Computed values

ordered GaP0.25As0.5Sb0.25 [R3m], in the In4PAs2Sb lattice
functional: M08-HX
calculated smallest direct gap: 1.391 eV

BaSnN2 [I-42d]
functional: SOGGA
remark: without LO-TO splitting
highest zone-center phonon frequency: 663 cm⁻¹

AlPbO3 [P-31m], on the lattice of AlGeO3
functional: r2SCAN
calculated band gap: 1.54 eV

CsScCdF6 [P312]
functional: r2SCAN
static dielectric constant: 5.8

AuSnSb2 [Cmmm], at 0.5 GPa
functional: TM
remark: doubtful
density of states within about 0.2 eV of the Fermi level: 0.441 states/eV per atom

MoB3 [C2/m]
functional: r2SCAN+rVV10
density of states within about 0.2 eV of the Fermi level: 0.292 states/eV per atom

KZn2AlO4 [I-42m]
functional: MACE-MPA-0 (machine-learned potential)
lowest optical phonon at the zone centre (negative if imaginary): 131.3 cm⁻¹

TaRu2RhAl2 [P4mm]
functional: HSE06
density of states within about 0.2 eV of the Fermi level: 0.211 states/eV per atom

Co2CuAl [I4/mmm]
functional: OFR2
net magnetic moment: 0.60 μB per atom

ordered La5Mg0.5Cd0.5 [I4/mmm]
functional: HSE06
calculated band gap: 0.00 eV

ordered Cs0.5Rb0.5MgAs [P4mm]
functional: DD-r2SCANH
calculated smallest direct gap: 2.277 eV

ordered Zr0.5Ti1.5Mo3Cr [R3m], in the Hf3ZrMo6Cr2 lattice
functional: MACE-MPA-0 (machine-learned potential)
remark: without LO-TO splitting
highest zone-center phonon frequency: 198 cm⁻¹

In2BiSbS2 [Cm], uniaxially strained by -3% along [010], zero transverse strain
functional: DD-r2SCANH
calculated smallest direct gap: 1.517 eV

ordered ZrNbAl0.5Ga0.5 [Cmcm]
functional: HSE06
bulk modulus: 135 GPa

Y4AsTe3 [Cmmm]
functional: r2SCAN
elastic Debye temperature: 270.1 K

Li3As [Fm-3m]
functional: PBEsol
highest zone-centre vibration of the computed cell: 446.7 cm⁻¹